Simulation summary

Compound  Case  Method  Remark  Sb 3d XPS chemical shift relative to the defect-free host [eV]  Sb 3d initial-state CLS vs. defect-free bulk [eV]  ΔE_B(Sb 3d) due to final-state effects (vs. the pristine host) [eV]
GaSb  Ga antisite on the Sb site, charge -2, atom: Sb with 4 Ga at 2.64 to 2.69 Å, 4.3 Å from the defect  r²SCAN ΔSCF  such values missed their lab check, which had only other elements; one k-point can split like atoms by about 0.3 eV  -0.45  -0.44  -0.01